First-principles data

[MACE-MPA-0 (machine-learned potential)] tetragonal Na2HgSiTe4 (I-42m): ΔE_f = -0.41 eV/atom